Calculated properties

actinium iodide (P2_1/m), temperature: 300
functional: PET-OMat, anharmonic (SCPH), on a structure that the potential relaxed and DFT didn't
lowest static frequency in the superlattice at 300 K by SCPH in a learned potential: 4 cm⁻¹
static frequency of the softest mode that doubles the cell at 300 K by SCPH in a learned potential: 4 cm⁻¹
static frequency of the lowest optical mode at Γ, if it's polar, at 300 K by SCPH in a learned potential: 8 cm⁻¹
anharmonicity σ, with zero-point motion, at 300 K by SCPH in a learned potential: 0.32
vibrational free energy at 300 K by SCPH in a learned potential: -90.5 meV per atom
anharmonicity σ, without zero-point motion, at 300 K by SCPH in a learned potential: 0.31